DFT results

1. Zn2OS (space group I-42d): MACE-MPA-0+D3(BJ) (machine-learned potential) elastic stiffness constant C44 52.34 GPa, maximum zone-centre vibrational frequency of the computational cell 424.9 cm⁻¹, ν (Hill average) 0.346, aggregate compressional wave velocity V_P 5.309 km s⁻¹, transverse acoustic velocity v_T in polycrystalline form 2.579 km s⁻¹, Debye characteristic temperature from elastic data 347.7 K
2. yttrium fluoroselenide (YSeF) (space group P-6m2): PET-MAD-S 1.6 (machine-learned potential) elastic stiffness constant C44 41.34 GPa, ν (Hill average) 0.281, aggregate compressional wave velocity V_P 5.280 km s⁻¹, transverse acoustic velocity v_T in polycrystalline form 2.912 km s⁻¹, Debye characteristic temperature from elastic data 366.4 K
3. Ti2WRu (space group Fm-3m): HSE06 elastic stiffness constant C44 27.15 GPa, ν (Hill average) 0.408, aggregate compressional wave velocity V_P 5.153 km s⁻¹, transverse acoustic velocity v_T in polycrystalline form 2.034 km s⁻¹, Debye characteristic temperature from elastic data 278.7 K
4. NaPbSeI (space group R3m): PET-MAD-S 1.6 (machine-learned potential) elastic stiffness constant C44 16.61 GPa, ν (Hill average) 0.269, aggregate compressional wave velocity V_P 2.801 km s⁻¹, transverse acoustic velocity v_T in polycrystalline form 1.576 km s⁻¹, Debye characteristic temperature from elastic data 164.7 K
5. RbKZrF6 (space group P312): PET-MAD-S 1.6 (machine-learned potential) elastic stiffness constant C44 9.34 GPa, ν (Hill average) 0.291, aggregate compressional wave velocity V_P 3.190 km s⁻¹, transverse acoustic velocity v_T in polycrystalline form 1.731 km s⁻¹, Debye characteristic temperature from elastic data 209.2 K
6. ZrTa2CN2 (space group I4mm): PET-MAD-S 1.6 (machine-learned potential) elastic stiffness constant C44 94.48 GPa, ν (Hill average) 0.276, aggregate compressional wave velocity V_P 5.892 km s⁻¹, transverse acoustic velocity v_T in polycrystalline form 3.279 km s⁻¹, Debye characteristic temperature from elastic data 482.8 K
7. BaAu2Ga2 (space group I4/mmm): SevenNet-0 (machine-learned potential) elastic stiffness constant C44 18.16 GPa, ν (Hill average) 0.391, aggregate compressional wave velocity V_P 2.885 km s⁻¹, transverse acoustic velocity v_T in polycrystalline form 1.219 km s⁻¹, Debye characteristic temperature from elastic data 142.2 K
8. SnSiO3 (space group R-3): LDA (remark: doubtful: it relaxed to a cell whose proportions differ from the given one's by over 8%) elastic stiffness constant C44 23.28 GPa, ν (Hill average) 0.196, aggregate compressional wave velocity V_P 4.872 km s⁻¹, transverse acoustic velocity v_T in polycrystalline form 2.996 km s⁻¹, Debye characteristic temperature from elastic data 419.7 K
9. Ag2CdGeSe4 (space group I-4): PBEsol elastic stiffness constant C44 19.77 GPa, maximum zone-centre vibrational frequency of the computational cell 250.8 cm⁻¹, ν (Hill average) 0.380, aggregate compressional wave velocity V_P 3.614 km s⁻¹, transverse acoustic velocity v_T in polycrystalline form 1.593 km s⁻¹, Debye characteristic temperature from elastic data 181.4 K
10. GaAl2As3 (space group P31m): PET-MAD-S 1.6 (machine-learned potential) elastic stiffness constant C44 32.01 GPa, ν (Hill average) 0.255, empirically estimated Vickers hardness 5.989 GPa, aggregate compressional wave velocity V_P 5.357 km s⁻¹, transverse acoustic velocity v_T in polycrystalline form 3.070 km s⁻¹, Debye characteristic temperature from elastic data 357.5 K
11. Ti3MoC4 (space group R-3m): SevenNet-0 (machine-learned potential) elastic stiffness constant C44 149.9 GPa, ν (Hill average) 0.306, aggregate compressional wave velocity V_P 8.688 km s⁻¹, transverse acoustic velocity v_T in polycrystalline form 4.589 km s⁻¹, Debye characteristic temperature from elastic data 703.6 K
12. chalcopyrite magnesium germanium arsenide: r²SCAN elastic stiffness constant C44 42.06 GPa, ν (Hill average) 0.290, aggregate compressional wave velocity V_P 4.891 km s⁻¹, transverse acoustic velocity v_T in polycrystalline form 2.662 km s⁻¹, Debye characteristic temperature from elastic data 303.8 K
13. TlGaSSe (space group P63mc): rVV10 elastic stiffness constant C44 8.11 GPa, ν (Hill average) 0.297
14. RbAlIn2Cl6 (space group R3): PBEsol elastic stiffness constant C44 6.33 GPa
15. AgZn2 (space group P-3m1): PET-OMat-S (machine-learned potential) elastic stiffness constant C44 9.67 GPa, ν (Hill average) 0.430, aggregate compressional wave velocity V_P 3.322 km s⁻¹, transverse acoustic velocity v_T in polycrystalline form 1.165 km s⁻¹, Debye characteristic temperature from elastic data 156.2 K
16. BaCa2LaAu (space group P4/mmm): MACE-MPA-0 (machine-learned potential) elastic stiffness constant C44 8.50 GPa, ν (Hill average) 0.299, aggregate compressional wave velocity V_P 2.882 km s⁻¹, transverse acoustic velocity v_T in polycrystalline form 1.542 km s⁻¹, Debye characteristic temperature from elastic data 148.4 K
17. PtRuAl2 (space group Fm-3m): r²SCAN elastic stiffness constant C44 126.3 GPa, ν (Hill average) 0.298, aggregate compressional wave velocity V_P 5.807 km s⁻¹, transverse acoustic velocity v_T in polycrystalline form 3.113 km s⁻¹, Debye characteristic temperature from elastic data 434.2 K
18. Mg2CdZn2Se5 (space group R3m): PET-OMat-S (machine-learned potential) elastic stiffness constant C44 15.97 GPa, ν (Hill average) 0.325, aggregate compressional wave velocity V_P 4.092 km s⁻¹, transverse acoustic velocity v_T in polycrystalline form 2.085 km s⁻¹, Debye characteristic temperature from elastic data 234.3 K
19. NaAuS2 (space group P4/mbm): BEEF-vdW elastic stiffness constant C44 -4.50 GPa
20. Zr4B2TeSe (space group P-6m2): MACE-MPA-0 (machine-learned potential) elastic stiffness constant C44 107.8 GPa, ν (Hill average) 0.231, aggregate compressional wave velocity V_P 6.306 km s⁻¹, transverse acoustic velocity v_T in polycrystalline form 3.730 km s⁻¹, Debye characteristic temperature from elastic data 466.2 K
21. Fe4Al3Si (space group P4/mmm): PET-OMat-S (machine-learned potential) elastic stiffness constant C44 134.6 GPa, ν (Hill average) 0.268, aggregate compressional wave velocity V_P 7.189 km s⁻¹, transverse acoustic velocity v_T in polycrystalline form 4.050 km s⁻¹, Debye characteristic temperature from elastic data 594.5 K
22. Nb3ReS8 (space group R3m): GFN1-xTB (tight binding) (remark: doubtful: it relaxed to a cell whose proportions differ from the given one's by over 8%) elastic stiffness constant C44 11.35 GPa, ν (Hill average) 0.316
23. TaAgCo2 (space group P4/mmm): PBEsol elastic stiffness constant C44 91.66 GPa, c-axis Drude plasma frequency 2.458 eV, directionally averaged resistivity–mean free path product 37.00 10⁻¹⁶ Ω m², ab-plane ρ × λ 39.44 10⁻¹⁶ Ω m², c-axis resistivity scaling figure of merit (ρ_0λ) 32.91 10⁻¹⁶ Ω m², ν (Hill average) 0.327
24. Li4SrN2 (space group I41/amd): PET-OMAD-S (machine-learned potential) elastic stiffness constant C44 21.49 GPa, ν (Hill average) 0.247, aggregate compressional wave velocity V_P 6.417 km s⁻¹, transverse acoustic velocity v_T in polycrystalline form 3.721 km s⁻¹, Debye characteristic temperature from elastic data 514.4 K
25. CdHgSe2 (space group I-42d): PET-OMAD-S (machine-learned potential) elastic stiffness constant C44 21.81 GPa, ν (Hill average) 0.369, aggregate compressional wave velocity V_P 3.193 km s⁻¹, transverse acoustic velocity v_T in polycrystalline form 1.453 km s⁻¹, Debye characteristic temperature from elastic data 159.7 K
26. CsYSe2 (space group P-3m1): PET-OMat-S (machine-learned potential) elastic stiffness constant C44 15.34 GPa, ν (Hill average) 0.261, aggregate compressional wave velocity V_P 3.527 km s⁻¹, transverse acoustic velocity v_T in polycrystalline form 2.007 km s⁻¹, Debye characteristic temperature from elastic data 206.3 K
27. HfAlC2 (space group P4/mmm): PET-OMAD-S (machine-learned potential) elastic stiffness constant C44 73.20 GPa, ν (Hill average) 0.280, aggregate compressional wave velocity V_P 6.505 km s⁻¹, transverse acoustic velocity v_T in polycrystalline form 3.594 km s⁻¹, Debye characteristic temperature from elastic data 532.1 K
28. PbSi6C (space group P3m1): PET-OMat-S (machine-learned potential) elastic stiffness constant C44 2.96 GPa, ν (Hill average) 0.385
29. B2NP (space group P3m1): MACE-MPA-0 (machine-learned potential) elastic stiffness constant C44 87.09 GPa, ν (Hill average) 0.290, empirically estimated Vickers hardness 13.83 GPa, aggregate compressional wave velocity V_P 10.07 km s⁻¹, transverse acoustic velocity v_T in polycrystalline form 5.479 km s⁻¹, Debye characteristic temperature from elastic data 872.8 K
30. AgHg2BSe4 (space group I-4): MACE-MPA-0 (machine-learned potential) elastic stiffness constant C44 18.05 GPa, ν (Hill average) 0.384, aggregate compressional wave velocity V_P 3.144 km s⁻¹, transverse acoustic velocity v_T in polycrystalline form 1.364 km s⁻¹, Debye characteristic temperature from elastic data 156.7 K
31. ZnHg3S4 (space group R3m): PBEsol elastic stiffness constant C44 16.47 GPa, ν (Hill average) 0.369, aggregate compressional wave velocity V_P 3.537 km s⁻¹, transverse acoustic velocity v_T in polycrystalline form 1.611 km s⁻¹, Debye characteristic temperature from elastic data 188.1 K
32. Rb3NbO4 (space group I4/mmm): MACE-MPA-0 (machine-learned potential) elastic stiffness constant C44 25.36 GPa, ν (Hill average) 0.297, aggregate compressional wave velocity V_P 4.885 km s⁻¹, transverse acoustic velocity v_T in polycrystalline form 2.624 km s⁻¹, Debye characteristic temperature from elastic data 327.7 K